ωB97M-V//ωB97X-D3(BJ) run on gas-phase dissociative ionization e⁻ + PMe2(NEt2) → PMe(NEt2)⁺ + CH3 + 2 e⁻ (remark: not checked against measurements) finished: thermochemical threshold energy at 0 K = 8.95 eV